Computed values

| Compound | Symmetry | Case | Functional | Result | experiment |
|---|---|---|---|---|---|
| Te-I | - | - | DFT-r2SCAN | calculated max. energy gap near EF 0.245 eV; calculated gap between the highest occupied and lowest unoccupied levels 0.245 eV | band gap 0.33 eV |
| MoN | No. 139 | (110) surface plane, film thickness 4.0 Å | DFT-PBEsol | mean density of states in a window of roughly ±0.2 eV centred on EF 0.437 states/eV per atom | - |